Calculated properties

## MnS (space group R-3m)
DFT (r2SCAN) results
theoretical widest gap near the Fermi level: 1.410 eV
theoretical gap between filled and empty levels: 1.410 eV

## wurtzite boron nitride, neutral vacant B site, 48-atom cell
PBE0 results
theoretical widest gap near the Fermi level: 4.535 eV
theoretical gap between filled and empty levels: 2.788 eV
net spin moment of the cell: 3 μB
largest spin moment on one atom: 0.482 μB
experiment: undoped BN (phase not stated): band gap = 6.4 eV (300 K, indirect)

## cubic perovskite potassium magnesium hydride
PBE0@PBE results
theoretical widest gap near the Fermi level: 4.243 eV
theoretical gap between filled and empty levels: 4.243 eV

## In3Al2GaN6 (space group Cm), C on the N site (site 4 of 4), 1 in 24
hybrid DFT (HSE06) results
theoretical widest gap near the Fermi level: 0.518 eV
theoretical gap between filled and empty levels: 0.496 eV
net spin moment of the cell: 1 μB
largest spin moment on one atom: 0.329 μB